DFT results

According to r2SCAN, a freestanding NW (wire axis ∥ [2-1-10], D = 0.98 nm) of trigonal Pt$_2$Al$_3$ (space group #164) (20-atom Al$_{12}$Pt$_8$ repeat unit) has a share of the bulk's bonds lost in the ideal cut (bonds of up to 3.09 Å) of 27 % and a share of undercoordinated atoms in the ideal cut of 80 %.
At the r2SCAN level, a freestanding NW (wire axis ∥ [0001], D = 2.05 nm) of hexagonal molybdenum monophosphide (MoP) (space group #187) (73-atom Mo$_{37}$P$_{36}$ repeat unit) shows a share of the bulk's bonds lost in the ideal cut (bonds of up to 2.94 Å) of 10 % and a share of undercoordinated atoms in the ideal cut of 29 %.
According to r2SCAN, a freestanding NW (wire axis ∥ [100], D = 0.47 nm) of cubic ScAl (space group #221) (3-atom Al$_2$Sc repeat unit) has a share of the bulk's bonds lost in the ideal cut (bonds of up to 3.51 Å) of 62 % and a share of undercoordinated atoms in the ideal cut of 100 %.
According to r2SCAN, a freestanding NW (wire axis ∥ [100], D = 1.57 nm) of orthorhombic titanium disilicide (TiSi$_2$) (space group #70) (axes chosen so that a < b < c, 66-atom Ti$_{22}$Si$_{44}$ repeat unit) has a share of the bulk's bonds lost in the ideal cut (bonds of up to 3.06 Å) of 16 % and a share of undercoordinated atoms in the ideal cut of 50 %.
According to r2SCAN, a freestanding NW (wire axis ∥ [111], D = 0.61 nm) of cubic hafnium(III) nitride (HfN) (space group #225) (20-atom Hf$_{10}$N$_{10}$ repeat unit) has a share of the bulk's bonds lost in the ideal cut (bonds of up to 2.7 Å) of 37 % and a share of undercoordinated atoms in the ideal cut of 80 %.
According to r2SCAN, a freestanding NW (wire axis ∥ [2-1-10], D = 0.43 nm) of hexagonal Al$_3$Ir (space group #194) (4-atom Al$_3$Ir repeat unit) has a share of the bulk's bonds lost in the ideal cut (bonds of up to 3.06 Å) of 57 % and a share of undercoordinated atoms in the ideal cut of 100 %.